SiO2(101) (α-cristobalite, 4.9 single silanols/nm²), band of the C-C stretch of CH bonded to two C (mixed with the bend of CH bonded to two C; the 2nd highest in wavenumber of 4 such; one mode per cell) at the reacting site after the step O-H* + SiPh(OMe)3 → O-SiPh(OMe)2* + MeOH, 1.6 nm² per periodic cell; rev-vdW-DF2 (remark: such values missed their lab check in r2SCAN+rVV10; the product may have lower forms); harmonic wavenumber: 1334 cm-1
molecular O2 trapped interstitially in an amorphous In/Ga/Zn oxide, In:Ga:Zn = 4:1:1; r²SCAN (remark: a learned potential made the glass; not checked against measurements, and a related check on crystals missed); standard deviation over sites beside voids of the effective correlation energy U: 0.39 eV
(01-12) facet of InF3, reaction In* + 3 F* + 2 SiH4(g) → In vacancy + InH2F(g) + 2 SiH3F(g) at a top In atom (originally bonded to 6 F), 1.17 nm² slab cell; r²SCAN+rVV10 (remark: this method missed its lab check on which materials etch); overall reaction energy per atom removed: 3.34 eV
the reaction PtCl(CO)2* → PtCl(CO)* + CO* on Si-terminated PtSi(011) (axes b < a < c); RPBE//rev-vdW-DF2 (remark: a bond is so stretched that an adsorbate may be little more than its pieces; the barrier may be too low, as DFT didn't follow the whole path); activation barrier from the adsorbed reactant: 0.51 eV
gaseous AlH2(iBu), name: dihydrido(isobutyl)aluminium; CCSD(T)//ωB97X-D3(BJ) (remark: not checked against measurements); adiabatic electron affinity: 0.27 eV; anion vertical detachment energy: 0.90 eV
reduced-density amorphous InGaZnO4 (ρ = 4.75 g cm⁻³), Ga atom (bonded to 4 O; 2.20 Å from the defect) at an O vacancy holding one H (charge +1; as H on metal; the missing O was bonded to 1 In, 1 Ga and 1 Zn; nearest metals Zn at 1.8 Å, Ga at 2.2 Å, In at 2.2 Å, Ga at 3.2 Å and Zn at 3.7 Å); LAK on r²SCAN geometries (remark: such values missed their lab check; a learned potential made the glass); quadrupole coupling C_Q of ⁷¹Ga: 22.4 MHz
fluorite-type CoSi2 (Fm-3m), As migration by the vacancy mechanism, path: the lowest for long-range travel, on Si's site, paired with a vacancy of Si; r²SCAN (remark: a rival form or path lies close; not checked against measurements); migration volume (positive if pressure raises the barrier): 3.0 Å³; slope of the migration barrier with tensile biaxial strain in the (001) plane (minimum over orientations): -179 meV/%; slope of the migration barrier with tensile biaxial strain in the (001) plane (maximum over orientations): 45 meV/%; slope of the migration barrier with tensile strain under uniaxial stress along [100] (minimum over orientations): -56 meV/%; slope of the migration barrier with tensile strain under uniaxial stress along [100] (maximum over orientations): 84 meV/%
anatase titania, aluminum on the titanium site, charge 0, spin 1/2, about Cs symmetry, nucleus: O with 3 Ti at 1.92 to 2.00 Å, 2.72 Å from the atom with the most spin, mean of 2 alike; DD-PBE0 on HSE06 geometries (remark: a lower, rearranged state exists); isotropic ¹⁷O hyperfine coupling a: -7.94 MHz; axial ¹⁷O hyperfine coupling b (A∥ = a + 2b): -7.26 MHz; quadrupole coupling eQVzz/h of ¹⁷O: -1.10 MHz; net spin on the atom (in its Voronoi cell): 0.042 electrons